Calculated properties

[r2SCAN+rVV10] FrCu3SeS (P3m1, #156): density-of-states mass of conduction electrons = 1.3 m0, effective density of states in the conduction band at 300 K = 3.6e+19 per cm³, gap to the next-higher conduction band = 0.51 eV, hole effective mass = 0.94 m0, mdh* = 1.6 m0, 300 K effective density of valence-band states NV = 5.1e+19 per cm³
[r2SCAN+rVV10] Sr6SbP2Cl3 (C2/m, #12): calculated min. direct gap (incl. SOC) = 1.06 eV
[DFT-HSE06] Bi2NiMnO6 (R3, #146): calculated band-gap energy = 2.17 eV
[DFT-r2SCAN] ScIr4B4 (P42/nmc, #137): Sc 3d electron count per atom (filled states) = 1.7, band center ε_3d − EF of occupied Sc states = -2.88 eV, Ir 5d electron count per atom (filled states) = 7.8, band center ε_5d − EF of occupied Ir states = -4.16 eV, B 2p electron count per atom (filled states) = 2.6, band center ε_2p − EF of occupied B states = -5.66 eV